Calculations on monoclinic Au3Ag7 (C2/m) with DFT-r2SCAN yield a C44 of 44.1 GPa, a C55 of 21.6 GPa, a C66 of 40.7 GPa, a C15 of 11.4 GPa, a C25 of 2.9 GPa and a C35 of -11.6 GPa.
With DFT-r2SCAN, we obtain for tetragonal IrYBN (P4/nmm) a N 2p electron count per atom (filled states) of 4.1 and an occupied N 2p band center relative to the Fermi level of -4.33 eV.
With r2SCAN+rVV10, we obtain for triclinic dimethylammonium trichlorocuprate (P-1) a dE_g/dP of -21.8 meV/GPa, a theoretical hydrostatic deformation potential of the gap (dE_g/dlnV) of 0.31 eV, a theoretical derivative of the smallest direct gap with respect to ln V of -0.03 eV, a volume scaling exponent of the magnetic moment of 0.02 and an incompressibility K of 14.0 GPa.
With DFT-r2SCAN, we obtain for rhombohedral In4Y3 (R-3) a formation enthalpy of -0.6 eV per atom.
With r2SCAN+rVV10, we obtain for cubic NaCs2AsCl6 (Fm-3m) a density of states effective mass for electrons of 1.5 m_0, a 300 K effective density of conduction-band states NC of 4.6e+19 cm⁻³, an energy difference between the first and second conduction bands of 0.86 eV, a hole effective mass mh* of 2.7 m_0, a hole density-of-states effective mass of 8.7 m_0 and a valence-band effective DOS at room temperature of 6.5e+20 cm⁻³.
Calculations on MgFeRh4Ga2 (P4/mmm) with DFT-r2SCAN yield a magnetic moment of 0.6 μ_B/atom.
With r2SCAN+rVV10, we obtain for C12H9Cl3N2Sn (P-1) a volume per atom of 13 Å3/atom.
With DFT-r2SCAN, we obtain for rhombohedral Zn8Cu6Si (R-3) a hyperbolic window width of 0.00 eV and an absorptive part ε2 of the interband dielectric function averaged from 800 to 2500 nm of 41.
Calculations on recoil-free γ-ray resonance absorption by iridium-193 in monoclinic IrLaO4 (P2_1/c) with DFT-r2SCAN yield an isomer shift (IS) at the Ir site relative to Ir metal of -0.35 mm/s.
With DFT-r2SCAN, we obtain for CsRb2HgF6 (P21/c) an average Bader volume per Cs atom of 36.0 Å^3, an average Bader volume per Rb atom of 27.1 Å^3, an average Bader volume per Hg atom of 16.2 Å^3 and an average Bader volume per F atom of 17.8 Å^3.
Calculations on tetragonal In2PdSrSi (I4mm) with DFT-r2SCAN yield a Fermi-level density of states of 0.36 per eV per atom.
With DFT-r2SCAN, we obtain for hexagonal Ir9La2B6 (P6/mmm) an intensity reflection coefficient at 450 nm of 43 %, an intensity reflection coefficient at 550 nm of 43 %, an intensity reflection coefficient at 633 nm of 44 % and an intensity reflection coefficient at 650 nm of 45 %.